{"formula": "pristine Cu(100)", "case": "ordered monolayer of the carboxylic acid C7H6O2 (R-COOH → RCOO* + ½ H2, R = phenyl)", "xc": "BEEF-vdW on rev-vdW-DF2 geometries", "remark": "this kind of calculation missed its lab check", "packing density with the lowest energy per molecule (out of 3.94, 4.51 and 5.26) [molecules/nm²]": 4.51}
{"formula": "HfO2(-111) (monoclinic, clean surface)", "case": "ordered monolayer of the alcohol C8H18O (R-OH → RO* + H*, R = octyl, H* on a surface anion)", "xc": "BEEF-vdW on rev-vdW-DF2 geometries", "remark": "this kind of calculation missed its lab check; at one density or more, protons moved, so the layer isn't quite the equation's product", "packing density with the lowest energy per molecule (out of 2.29 and 4.58) [molecules/nm²]": 2.29}